DFT results

compound  space group  case  theory  remark  result
Co3Mo2Nb2  P3m1, No. 156  -  r²SCAN  -  theoretical band gap 0.0 eV
Cu4Ni4Pd  I4/mmm, No. 139  (100) face, d_slab = 7.6 Å  HISS  -  magnetic moment 0.4 μB per atom
ordered InTe0.5Se0.5  P-3m1, No. 164  freestanding sheet, layer count 2  TASK  -  theoretical band gap 1.9 eV
AlLaS3  R-3c, No. 167  -  LDA  -  electron effective mass 0.74 electron masses
TaMoS3Se  R3m  neutral Se vacancy, 24-atom cell  r²SCAN+D3(BJ)  -  mean outward shift of the defect site's first shell of neighbours -0.029 Å; largest shift of a host atom 0.061 Å
Sn2ZnBeAs4  I-42m, No. 121  -  GGA-PBEsol  -  shear modulus (Hill average) 36.60 GPa; Young's modulus (Hill average) 92.40 GPa; elastic constant C11 100.7 GPa; elastic constant C12 47.24 GPa; elastic constant C13 48.27 GPa; elastic constant C33 93.83 GPa
Al9Ga13In2N15P9  P31m, No. 157  well-separated dopants  GGA-PBEsol  -  density of states within about 0.4 eV of the Fermi level 0.079 states/eV per atom
Sn4Zn3AgCa2  C222, No. 21  Ge_Sn (site 3 of 3), substitution level 1/12  HSE06  -  density of states within about 0.4 eV of the Fermi level 0.200 states/eV per atom
WPd7Pt  Imm2  -  PET-OMAD-S (machine-learned potential)  -  formation energy -0.2 eV per atom
MgMoN2  P63/mmc  As substituting for Mg, 1 in 8  MACE-MPA-0 (machine-learned potential)  -  substitution energy 4.8 eV
NaH3Si2O6  Fdd2, No. 43  -  DD-r²SCANH  -  theoretical band gap 9.8 eV
Y2Pt3CuGa4  P-4m2  neutral Cu-on-Pt antisite (5-fold site), 30-atom cell  HSE06  -  density of states within about 0.4 eV of the Fermi level 0.418 states/eV per atom
AuTlThSeS2  Cmcm, No. 63  -  TM  -  hole mass (harmonic mean over directions) 0.723 m_e; median energy of the optical transitions 4.315 eV
Au3AgCu2  P4/mmm  (101) surface, 10.9 Å film  r²SCAN  -  work function 4.7 eV
Ni3Rh  Pmmn, No. 59  -  PET-OMat-S (machine-learned potential)  -  bulk modulus 208 GPa
ZrYGe  I4/mmm, No. 139  As_Ge, substitution level 1/10  MACE-MPA-0 (machine-learned potential)  -  substitution energy -0.9 eV
D019 InNi3  -  Cu_Ni, substitution level 1/18  SOGGA  doubtful: it includes the strain energy of another functional's geometry  substitution energy 0.0 eV
CrNaK2H6  Fm-3m, No. 225  (110) face, d_slab = 5.7 Å  HSE06  -  largest spin moment on one atom 3.020 μB
Fe4Co2Pt5Ni5  Amm2  Ag substituting for Pt (next to 2 Co, 4 Fe, 2 Ni and 4 Pt), 1 in 10  GGA-PBEsol  -  substitution energy 1.1 eV
VF3  Pnma, No. 62  (001) face, d_slab = 7.8 Å  GAM  -  density of states within about 0.2 eV of the Fermi level 0.469 states/eV per atom; spin polarisation near the Fermi level 100 %; largest spin moment on one atom 2.270 μB
CuGe2As3  Cc, No. 9  (010) face, d_slab = 17.8 Å  HSE06  -  surface energy 0.7 J/m²
Pd2GdSi  Pnma, No. 62  (100) face, d_slab = 11.0 Å  HSE06  -  density of states within about 0.2 eV of the Fermi level 0.420 states/eV per atom; spin polarisation near the Fermi level -6.57 %; largest spin moment on one atom 7.144 μB
Rh6Sc2B  Fm-3m, No. 225  B_i[0], supercell of 36 atoms  r²SCAN+SOC  -  density of states within about 0.4 eV of the Fermi level 0.648 states/eV per atom
MoTiHf2C2N2  C2, No. 5  -  GGA-PBEsol  -  volume 11 Å³ per atom